First-principles data

* baddeleyite-type hafnium dioxide, osmium substitutional on hafnium, M_tot = 2 μ_B at q = +2, M_tot = 3 μ_B at q = +1: HISS + one-dimensional multiphonon theory with HSE06 coupling (remark: a lower electronic state was found; the carrier changes its orbital on the way; the host also self-traps holes; from an extrapolated curve; other routes probably dominate; such values missed their lab check badly, and real capture can be far faster) direct nonradiative multiphonon hole capture cross section at T = 300 K, initial charge state +1 1.7e-18 cm²
* wurtzite GaN (P63mc), Ca on Ga's site next to a vacancy of N, net spin 1 μB at charge +1 and 0 μB at charge 0: r2SCAN + one-dimensional multiphonon theory with HSE06 coupling (remark: from an extrapolated curve; such values missed their lab check badly, and real capture can be far faster) direct nonradiative multiphonon hole capture cross section at T = 300 K, initial charge state 0 2.1e-15 cm²
* 4H-silicon carbide (#186), phosphorus–vacancy defect pair (P(C)–V(Si)), h site of Si, k site of C, net magnetization 0 μB in the -1 charge state and 1 μB in the -2 charge state, -2 charge state in a metastable structure: HISS + one-dimensional multiphonon theory with HSE06 coupling (remark: the same atoms are lower as another defect; a lower electronic state was found; such values missed their lab check badly, and real capture can be far faster) σ_n(T = 300 K) for direct multiphonon capture of an electron at a defect of charge -1 1.5e-16 cm²
* diamond cubic Si (Fd-3m), Au on Si's site next to In on Si's site, net spin 2 μB at charge 0 and 1 μB at charge -1: DD-r2SCAN + one-dimensional multiphonon theory with HSE06 coupling (remark: the spin is unsure; from an extrapolated curve; other routes probably dominate; such values missed their lab check badly, and real capture can be far faster) σ_n(T = 300 K) for direct multiphonon capture of an electron at a defect of charge 0 3.5e-20 cm²
* beta-gallia, gallium vacancy, 4-coordinate Ga site, mean Ga–O bond length 1.84 Å, spin-only moments 1 μB (charge -2) and 0 μB (charge -3), charge -2 in a higher-lying local minimum: HSE06 + one-dimensional multiphonon theory (remark: one charge is never the lowest (negative U); the carrier changes its orbital on the way; other routes probably dominate; such values missed their lab check badly, and real capture can be far faster) σ_n(T = 300 K) for direct multiphonon capture of an electron at a defect of charge -2 1.3e-24 cm², σ_n(T = 450 K) for direct multiphonon capture of an electron at a defect of charge -2 7e-24 cm², electron capture coefficient C_n at 300 K by direct multiphonon capture, initial charge state -2 3e-17 cm³/s
* IGZO (#10), manganese substitutional on gallium, ordered cation arrangement, net magnetization 3 μB (q = +1), 4 μB (q = 0): r2SCAN + one-dimensional multiphonon theory with HSE06 coupling (remark: other routes probably dominate; such values missed their lab check badly, and real capture can be far faster) σ_n(T = 300 K) for direct multiphonon capture of an electron at a defect of charge +1 1.6e-15 cm²
* beta-silicon nitride, silver substitutional on silicon, M_tot = 4 μ_B at q = +1, M_tot = 3 μ_B at q = 0: HISS + one-dimensional multiphonon theory with HSE06 coupling (remark: the spin is unsure; a real capture probably passes through an excited state; such values missed their lab check badly, and real capture can be far faster) direct nonradiative multiphonon hole capture cross section at T = 300 K, initial charge state 0 3.1e-15 cm²